DFT results

With r2SCAN+U, we obtain for Co2OF3 in Cmcm an other spins edge below the valence band top of 0.12 eV and an other spins edge above the conduction band bottom of 2.24 eV.
With DFT (r2SCAN), we obtain for intermetallic SrCa in #51 a permittivity at 633 nm (ε1) of -6.1 and a permittivity at 633 nm (ε2) of 8.6.
Calculations on the lanthanum ruthenium germanide La₂Ru₃Ge in #166 with DFT (r2SCAN) yield a volume of 18.9 Å³/atom.
With DFT (r2SCAN), we obtain for intermetallic Sc₂MgIr₃ in #65 (remark: metallic, and in good metals electrons carry most of the heat) a bulk over shear modulus of 2.06, a longitudinal sound speed of 4.85 km/s, a transverse sound speed of 2.63 km/s, a mean sound speed of 2.94 km/s, a Debye temperature of 348 K and a minimum lattice thermal conductivity of 0.89 W/(m K).
Calculations on Sr4N2BrCl in R-3m with DFT (r2SCAN) yield a volume of 23.8 Å³/atom.
Calculations on AuCu3-type Sn₃Th in #221 with DFT (r2SCAN) yield a colour CIELAB (L*) of 85, a colour CIELAB (a*) of 0.00, a colour CIELAB (b*) of 2 and a colour CIELAB (C*) of 2.
Calculations on the chromium tin selenide CrSnSe₃ in #148 with r2SCAN+rVV10 yield a gap slope with pressure of -62.1 meV/GPa, a calculated gap slope with log volume of 1.99 eV, a calculated least direct gap slope with log volume of -0.14 eV, a log moment slope with log volume of 0.21 and a hydrostatic bulk modulus of 32.1 GPa.
With DFT (r2SCAN), we obtain for Sr2PdAl3 in P63/mmc an energy of formation of -0.47 eV/atom.
With DFT (r2SCAN), we obtain for 151Eu Mössbauer spectroscopy of YbEuSi₄N₇ in #186 an isomer shift against EuF3 (Eu) of -11.9 mm/s.
With DFT (r2SCAN), we obtain for intermetallic Sc₈FeGa₃ in #186 an elastic constant (C11) of 129 GPa, an elastic constant (C12) of 55.8 GPa, an elastic constant (C13) of 44.0 GPa, an elastic constant (C33) of 96.8 GPa and an elastic constant (C44) of 50.3 GPa.
With r2SCAN+rVV10, we obtain for BaCu2SiSe4 in I222 an energy of formation of -0.87 eV/atom.
With r2SCAN+U, we obtain for the potassium uranium tantalum oxide K₂UTaO₆ in #225 a mean electron mass of 2.30 m_e.